First-principles data

## MoNi<sub>2</sub> (space group No. 227), on the lattice of NbNi2
LDA results
net magnetization: 0.0 μ_B/atom